1. zinc-blende CdS in F-43m: PET-OMAD-S (machine-learned potential) directionally averaged lattice thermal conductivity κL at room temperature 17.19 W m-1 K-1, average lattice thermal conductivity of the isotopically pure crystal at room temperature 18.14 W m-1 K-1 [lab value: CdS (hexagonal, P63mc): thermal conductivity = 15.9 W/(m K) (single crystal, 298 K)]
2. Sn2Cu3Pd3 in No. 187, keeping the Ni3Cu3Sn2 lattice: DFT (PBE) density of states within about 0.2 eV of the Fermi energy 0.391 states/eV per atom